DFT results

VASP (HSE06 single points, Freysoldt) gives threefold N beside Nb in HfO2, 2 nm on 1.17 nm of SiO2 with a dipole of +0.2 V a log10 of the threshold drift in mV of -0.896, a log10 of the gate leakage in A/cm² of -2.66 and a log10 of the telegraph noise in µV of 1.95.